Simulation summary

When Sb2Te3 (C2/c) is calculated with DFT-LDA, the average DOS within approximately ±0.2 eV of the Fermi level is 0.368 states/eV per atom.